Calculated properties

Q: What does LAK on r2SCAN geometries give for a Zn atom (bonded to 5 O; 2.30 Å from the defect) at interstitial H (charge -1; as a hydroxyl; nearest metals Zn at 2.3 Å, Ga at 2.3 Å, In at 2.5 Å, Ga at 2.8 Å and In at 2.8 Å) in amorphous InGaZnO4 (cooled at 3 K/ps) (remark: such values missed their lab check; a learned potential made the glass; it may ionize in a larger cell; metals trap two of the electrons, and in HSE06 such forms are almost never as stable as charge +1)?
A: The ⁶⁷Zn C_Q is -26.4 MHz.

Task: estimate the LAK on r2SCAN geometries result for a Zn atom (bonded to 4 O; 3.41 Å from the defect) at an O vacancy holding one H (charge +1; as H on metal; the missing O was bonded to 1 In and 3 Zn; nearest metals Zn at 2.0 Å, In at 2.1 Å, Zn at 2.4 Å, Zn at 2.5 Å and Zn at 3.4 Å) in amorphous In-Ga-Zn oxide (In:Ga:Zn = 3:1:2) (remark: such values missed their lab check; a learned potential made the glass).
Answer: ⁶⁷Zn C_Q 26.6 MHz